Computed values

| Formula | Space group | Case | Theory | Remark | Result |
|---|---|---|---|---|---|
| zinc blende GaAs | - | Ga-on-As antisite defect (Ga_As), total magnetic moment 3 μB for q = +1 and 2 μB for q = 0 | DD-r2SCAN | the spin is unsure; such values missed their lab check | vertical PL energy, conduction band electron captured by the defect at q = +1 1.00 eV; vertical photoionisation energy for hole release from charge state +1 0.35 eV |
| monoclinic ZrO2 | - | N interstitial (N_i), total magnetic moment 1 μB for q = +2 and 0 μB for q = +1 | HISS | the host also self-traps holes; such values missed their lab check | vertical emission energy for radiative capture of a hole by the defect in charge state +1 0.79 eV; vertical photoionisation energy for hole release from charge state +2 4.88 eV |
| cubic diamond (C) | - | substitutional Ir (Ir_C), total magnetic moment 0 μB for q = +1 and 1 μB for q = 0 | HISS | such values missed their lab check | vertical PL energy, conduction band electron captured by the defect at q = +1 2.25 eV; vertical absorption energy for exciting an electron from the defect at charge 0 to the conduction band 2.90 eV; vertical emission energy for radiative capture of a hole by the defect in charge state 0 3.11 eV; vertical photoionisation energy for hole release from charge state +1 3.77 eV |
| Ge-I | - | substitutional Sn neighboring substitutional S (Sn_Ge–S_Ge), total magnetic moment 1 μB for q = +1 and 0 μB for q = 0 | HISS | it has rearranged away from the named sites; such values missed their lab check | vertical PL energy, conduction band electron captured by the defect at q = +1 0.21 eV; vertical photoionisation energy for hole release from charge state +1 0.85 eV |
| sinoite (Si2N2O) | - | Sc atom occupying a Si lattice site (Sc_Si), total magnetic moment 1 μB for q = 0 and 0 μB for q = -1 | HISS | such values missed their lab check | vertical PL energy, conduction band electron captured by the defect at q = 0 4.81 eV; vertical absorption energy for exciting an electron from the defect at charge -1 to the conduction band 7.21 eV; vertical emission energy for radiative capture of a hole by the defect in charge state -1 0.22 eV; vertical photoionisation energy for hole release from charge state 0 2.62 eV |
| HfZrO4 | Pc | S atom occupying an O lattice site (S_O), 2Hf+1Zr-coordinated O site (mean 2.11 Å), net spin polarization 0 μB in the +2 charge state and 1 μB in the +1 charge state, +1 state taken in its metastable configuration | HSE | a lower electronic state was found; one charge is never the lowest (negative U); such energies were too low in their lab check | vertical PL energy, conduction band electron captured by the defect at q = +2 0.40 eV |
| hexagonal La2O3 | - | Co atom occupying a La lattice site (Co_La), total magnetic moment 4 μB for q = 0 and 3 μB for q = -1 | DD-r2SCAN | such values missed their lab check | vertical PL energy, conduction band electron captured by the defect at q = 0 2.17 eV; vertical absorption energy for exciting an electron from the defect at charge -1 to the conduction band 4.83 eV |
| wurtzite AlN | P6_3mc | Cr atom occupying an Al lattice site (Cr_Al), total magnetic moment 3 μB for q = 0 and 4 μB for q = -1 | DD-r2SCAN | such values missed their lab check | vertical PL energy, conduction band electron captured by the defect at q = 0 1.74 eV; vertical absorption energy for exciting an electron from the defect at charge -1 to the conduction band 3.46 eV; vertical emission energy for radiative capture of a hole by the defect in charge state -1 3.19 eV; vertical photoionisation energy for hole release from charge state 0 4.91 eV |
| cubic CaF2 | - | O atom occupying a F lattice site (O_F), total magnetic moment 0 μB for q = +1 and 1 μB for q = 0 | HSE | a lower electronic state was found; such energies were too low in their lab check | vertical PL energy, conduction band electron captured by the defect at q = +1 1.59 eV; vertical photoionisation energy for hole release from charge state +1 7.85 eV |
| alpha-Al2O3 | - | O vacancy neighboring a N atom occupying an O lattice site (V_O–N_O), N↑ − N↓ equivalent to 0 μB at q = +3 and 1 μB at q = +2, higher-lying local minimum at q = +2 | DD-r2SCAN | it has rearranged away from the named sites; a lower electronic state was found; such values missed their lab check | vertical PL energy, conduction band electron captured by the defect at q = +3 3.04 eV; vertical photoionisation energy for hole release from charge state +3 7.11 eV |
| cubic Sc2O3 | - | Sc vacancy (V_Sc), Sc site with 6 O ligands, mean bond length 2.12 Å, net spin moment 1 μB when the charge is 0 and 0 μB when it is -1 | HISS | one charge is never the lowest (negative U); such values missed their lab check | vertical PL energy, conduction band electron captured by the defect at q = 0 2.43 eV; vertical absorption energy for exciting an electron from the defect at charge -1 to the conduction band 5.81 eV; vertical emission energy for radiative capture of a hole by the defect in charge state -1 0.84 eV; vertical photoionisation energy for hole release from charge state 0 4.22 eV |
| rock salt MgO | - | N atom occupying an O lattice site (N_O), total magnetic moment 1 μB for q = +4 and 0 μB for q = +3 | HISS | it has rearranged away from the named sites; an unsure charge correction; such values missed their lab check | vertical PL energy, conduction band electron captured by the defect at q = +4 5.28 eV; vertical photoionisation energy for hole release from charge state +4 2.53 eV |
| zinc blende GaP | - | Ni atom occupying a Ga lattice site (Ni_Ga), total magnetic moment 2 μB for q = -1 and 1 μB for q = -2 | HSE | such energies were too low in their lab check | vertical PL energy, conduction band electron captured by the defect at q = -1 0.46 eV; vertical absorption energy for exciting an electron from the defect at charge -2 to the conduction band 0.80 eV; vertical emission energy for radiative capture of a hole by the defect in charge state -2 1.46 eV; vertical photoionisation energy for hole release from charge state -1 1.79 eV |
| β-Si3N4 | - | C atom occupying a Si lattice site neighboring a C atom occupying a Si lattice site (C_Si–C_Si), N↑ − N↓ equivalent to 0 μB at q = -2 and 1 μB at q = -3, higher-lying local minimum at q = -2 | DD-r2SCAN | it has rearranged away from the named sites; one charge is never the lowest (negative U); such values missed their lab check | vertical PL energy, conduction band electron captured by the defect at q = -2 0.84 eV; vertical absorption energy for exciting an electron from the defect at charge -3 to the conduction band 4.71 eV; vertical emission energy for radiative capture of a hole by the defect in charge state -3 2.24 eV; vertical photoionisation energy for hole release from charge state -2 6.12 eV |
| wurtzite ZnO | - | Zn vacancy neighboring a N atom occupying an O lattice site (V_Zn–N_O), total magnetic moment 2 μB for q = -1 and 1 μB for q = -2 | HISS | one charge is never the lowest (negative U); such values missed their lab check | vertical PL energy, conduction band electron captured by the defect at q = -1 0.26 eV; vertical absorption energy for exciting an electron from the defect at charge -2 to the conduction band 2.40 eV; vertical emission energy for radiative capture of a hole by the defect in charge state -2 1.06 eV; vertical photoionisation energy for hole release from charge state -1 3.20 eV |
| anatase TiO2 | I41/amd | vacancy of Ti, net spin 2 μB at charge 0 and 1 μB at charge -1, in a metastable form at charge -1 | DD-r2SCAN | one charge is never the lowest (negative U); the host also self-traps holes; such values missed their lab check | vertical emission energy for radiative capture of a hole by the defect in charge state -1 0.70 eV |
| beta-Ga2O3 | C2/m | Sb atom occupying a Ga lattice site (Sb_Ga), Ga site with 6 O ligands, mean bond length 2.00 Å, net spin moment 0 μB when the charge is +2 and 1 μB when it is +1 | HISS | one charge is never the lowest (negative U); the host also self-traps holes; such values missed their lab check | vertical emission energy for radiative capture of a hole by the defect in charge state +1 2.96 eV |
| monoclinic HfO2 | P2_1/c | Ta atom occupying a Hf lattice site neighboring a N atom occupying an O lattice site (Ta_Hf–N_O), 3-fold Hf-coordinated O site, mean distance 2.08 Å, total magnetic moment 1 μB for q = +3 and 0 μB for q = +2, metastable configuration for q = +3 | DD-r2SCAN | one charge is never the lowest (negative U); the pair isn't bound at some charges; such values missed their lab check | vertical PL energy, conduction band electron captured by the defect at q = +3 3.41 eV; vertical absorption energy for exciting an electron from the defect at charge +2 to the conduction band 6.16 eV |
| 4H-SiC | P6_3mc | Si vacancy neighboring a B atom occupying a C lattice site (V_Si–B_C), at h-C and h-Si lattice sites, total magnetization 0 μB for q = +1 and 1 μB for q = 0 | DD-r2SCAN | one charge is never the lowest (negative U); the same atoms are lower as another defect; the spin is unsure; it has rearranged away from the named sites; such values missed their lab check | vertical PL energy, conduction band electron captured by the defect at q = +1 0.61 eV; vertical absorption energy for exciting an electron from the defect at charge 0 to the conduction band 1.74 eV; vertical emission energy for radiative capture of a hole by the defect in charge state 0 1.76 eV; vertical photoionisation energy for hole release from charge state +1 2.89 eV |
| α-quartz SiO2 | P3_221 | Li interstitial neighboring a C atom occupying an O lattice site (Li_i–C_O), total magnetic moment 0 μB for q = +3 and 1 μB for q = +2 | HISS | the same atoms are lower as another defect; one charge is never the lowest (negative U); the pair isn't bound at some charges; an unsure charge correction; such values missed their lab check | vertical PL energy, conduction band electron captured by the defect at q = +3 5.36 eV; vertical absorption energy for exciting an electron from the defect at charge +2 to the conduction band 8.49 eV; vertical emission energy for radiative capture of a hole by the defect in charge state +2 0.48 eV; vertical photoionisation energy for hole release from charge state +3 3.61 eV |
| cubic CdTe | - | Nb atom occupying a Cd lattice site (Nb_Cd), total magnetic moment 1 μB for q = +2 and 2 μB for q = +1 | HISS | such values missed their lab check | vertical PL energy, conduction band electron captured by the defect at q = +2 1.52 eV; vertical photoionisation energy for hole release from charge state +2 0.33 eV |
| tetragonal SrTiO3 | I4/mcm | Hg atom occupying a Ti lattice site (Hg_Ti), N↑ − N↓ equivalent to 1 μB at q = +1 and 0 μB at q = 0, higher-lying local minimum at q = +1 | r²SCAN | one charge is never the lowest (negative U); depends on the cell's size; may include a distortion of the host itself; such energies were too low in their lab check | vertical PL energy, conduction band electron captured by the defect at q = +1 0.70 eV; vertical photoionisation energy for hole release from charge state +1 1.61 eV |
| α-quartz GeO2 | P3_121 | N atom occupying an O lattice site (N_O), total magnetic moment 2 μB for q = +1 and 1 μB for q = 0 | HISS | the same atoms are lower as another defect; such values missed their lab check | vertical PL energy, conduction band electron captured by the defect at q = +1 2.96 eV; vertical absorption energy for exciting an electron from the defect at charge 0 to the conduction band 6.35 eV; vertical emission energy for radiative capture of a hole by the defect in charge state 0 0.56 eV; vertical photoionisation energy for hole release from charge state +1 3.95 eV |
| h-BN | - | B vacancy (V_B), N↑ − N↓ equivalent to 1 μB at q = -2 and 0 μB at q = -3, higher-lying local minimum at q = -2 | HISS | an unsure charge correction; such values missed their lab check | vertical PL energy, conduction band electron captured by the defect at q = -2 0.75 eV; vertical absorption energy for exciting an electron from the defect at charge -3 to the conduction band 3.07 eV; vertical emission energy for radiative capture of a hole by the defect in charge state -3 3.19 eV; vertical photoionisation energy for hole release from charge state -2 5.51 eV |
| bixbyite In2O3 | - | Br atom occupying an O lattice site (Br_O), total magnetic moment 1 μB for q = +2 and 0 μB for q = +1 | HISS | such values missed their lab check | vertical PL energy, conduction band electron captured by the defect at q = +2 1.31 eV |
| diamond cubic Si | Fd-3m | Sb on Si's site next to interstitial Si, net spin 0 μB at charge +3 and 1 μB at charge +2, in a metastable form at charge +2 | DD-r2SCAN | the pair isn't bound at some charges; such values missed their lab check | vertical PL energy, conduction band electron captured by the defect at q = +3 0.70 eV; vertical photoionisation energy for hole release from charge state +3 0.44 eV |
| InGaZnO4 | P2/m | native O interstitial neighboring a W atom occupying an In lattice site (O_i–W_In), ordered-cation cell, In site, coordination number 6 (O), d_avg = 2.19 Å, M = 1 μB (q = +2), M = 0 μB (q = +1), metastable at q = +1 | r²SCAN | one charge is never the lowest (negative U); such energies were too low in their lab check | vertical PL energy, conduction band electron captured by the defect at q = +2 0.36 eV; vertical photoionisation energy for hole release from charge state +2 1.43 eV |